PbGe3Te4 (Cm, No. 8) | DFT-LDA (remark: doubtful: it includes the strain energy of another functional's geometry) | energy relative to the R3m ordering: -25.75 meV atom⁻¹
Ag2Sb2MnS6 (C2/m) | HSE06 hybrid DFT | V/N: 21.3 Å3/atom
VTiNbS6 (R3, No. 146), lattice fixed to that of VHfNbS6 | HSE06+D3(BJ) | net magnetic moment μ: 0.22 μB per atom
C2N2S (Pbca, No. 61), biaxial ε∥ = +1%, (100) plane | r²SCAN+D3(BJ) | conduction-band effective mass: 1.64 m₀
fluorite-type CoSi2 (Fm-3m, No. 225) | DFT-LDA | bulk elastic modulus: 202 GPa [lab value: CoSi2 (Fm-3m): bulk modulus 158 GPa (298 K, 660 Å film on Si(100), from fitted C11 and C12, Brillouin scattering)]
VZrS2Se2 (C2/m) | rev-vdW-DF2 | V/N: 21.3 Å3/atom
Pb3CdSnS5 (R3m, No. 160) | r2SCAN meta-GGA | E_f: -0.61 eV per atom
orthorhombic SrCuO2, uniaxial strain ∥ [001]: -2.4% | GGA-PBEsol | V/N: 13.9 Å3/atom
Ta3Cr3C2N4 (P3m1, No. 156) | MACE-MPA-0 (machine-learned potential) (remark: without LO-TO splitting) | highest-frequency Γ mode without LO–TO splitting: 612 1/cm
InMnVBr6 (P312) | r2SCAN meta-GGA | E_f: -1.21 eV per atom
Ni2PtAl3 (P3m1, No. 156), biaxial ε∥ = -0.5%, (10-10) plane | HSE06 hybrid DFT | mean density of states in a window of roughly ±0.2 eV centred on EF: 0.338 states/eV per atom | total energy per atom referenced to zero strain: 0.229 meV atom⁻¹ | half-trace of the in-plane stress tensor (compression negative): -0.926 GPa
Mg6TiSe8 (Fm-3m, No. 225) | SevenNet-l3i5 (machine-learned potential) | bulk elastic modulus: 53 GPa
K2BaIrO4 (I-4m2, No. 119), biaxially strained by +2% in the (001) plane, cell otherwise fixed | GGA-PBEsol | maximum local spin moment: 1.117 μB | half-trace of the in-plane stress tensor (compression negative): 3.582 GPa
Li4OBr2 (I4/mmm, No. 139), biaxially strained by +2% in the (110) plane, cell otherwise fixed | r²SCANh | calculated band gap Eg: 5.98 eV
UNiSn2 (P4/nmm, No. 129) | GGA-PBEsol (remark: not the ground state) | mean density of states in a window of roughly ±0.2 eV centred on EF: 1.781 states/eV per atom | near-EF spin polarization: 46.50 % | arithmetic mean of the Voigt and Reuss shear moduli: 43.64 GPa | Hill-averaged Young's modulus: 113.3 GPa | second-order elastic constant C11: 153.0 GPa | second-order elastic constant C12: 97.39 GPa
ordered Ba0.25Sr0.25Ca0.5Se2 (P422, No. 89) | r2SCAN meta-GGA | E_f: -1.53 eV per atom